Calculated properties

MgLaPt (P4/nmm, no. 129), (100)-oriented surface, 4.2 Å film | TM | density of states within about 0.2 eV of the Fermi energy: 0.756 states/eV per atom
platinum (I4/mmm, no. 139), Lu_Pt, 1 in 36 | HSE12s | density of states within about 0.4 eV of the Fermi energy: 1.050 states/eV per atom
W4CoCuAl10 (Pmmm, no. 47) | HSE06 (remark: doubtful: it includes the strain energy of another functional's geometry) | formation enthalpy: -0.18 eV per atom
Ga6AlSb7 (Imm2, no. 44) | r2SCAN+D3(BJ)-ATM | calculated maximum bandgap in the neighbourhood of the Fermi energy: 0.686 eV | calculated HOMO-LUMO gap: 0.686 eV
Sc5RuAl4 (P4/mmm), (110) surface, 9.3 Å film | PBEsol | work function Φ: 3.79 eV
Cs2AgVS4 (Fddd, no. 70), (010)-oriented surface, 7.0 Å film | PBEsol | ionization energy: 4.40 eV
Fe6PtPdNi2 (P4mm, no. 99), Cr_Fe (site 3 of 6), 8.33% Cr | WC | maximum local spin moment: 2.820 μ_B
Ba2Pt3Ga (Pmm2, no. 25), Ge_Ga, 1 in 4 | HSE06 | energy of substitution: 0.01 eV